Q: What does HSE06 give for a (110)-cut slab of Ti3WIr2 (t_film ≈ 9 Å, surface ∥ parent {110}_cubic, outermost Ir → Co)?
A: The electron work function is 4.4 eV.

Task: estimate the GAM result for a 2D slab of trigonal Mg2Al2Se3Te2 (space group P-3m1, #164) (2 monolayers).
Answer: IP 4.9 eV